When Al4 Ca7 Nd1 O24 Ta4 in P1 is calculated with r2SCAN+U (remark: 4f moments left out), the maximum local magnetic moment is 0.29 μB, the μ_0M is 0.00 T and the magnetic energy difference ΔE = E_other − E_FM (lowest-energy other order) is -1 meV per magnetic atom.
We ran DFT-r2SCAN on Ta3VNi2 in Fmm2 and found that its maximum local magnetic moment is 1.09 μB, its μ_0M is 0.00 T, its magnitude of the spin polarization at the Fermi level is 0.00 % and its magnetic energy difference ΔE = E_other − E_FM (lowest-energy other order) is -8 meV per magnetic atom.
When In₃Ga₈CmF₃₆ in P321 is calculated with DFT-r2SCAN (remark: the magnetic order is undecided), the maximum local magnetic moment is 6.35 μB, the μ_0M is 0.13 T and the magnetic energy difference ΔE = E_other − E_FM (lowest-energy other order) is 0.0 meV per magnetic atom.
We ran DFT-r2SCAN on Hf4Co7Si4 in P-43m and found that its maximum local magnetic moment is 1.26 μB, its μ_0M is 0.33 T, its magnitude of the spin polarization at the Fermi level is 45 % and its magnetic energy difference ΔE = E_other − E_FM (lowest-energy other order) is 25 meV per magnetic atom.